First-principles data

Formula	Space group	Method	Bulk modulus B_0 [GPa]
ScTaNb	P3m1	PBEsol	132
YScGe2O7	C2	PBEsol	131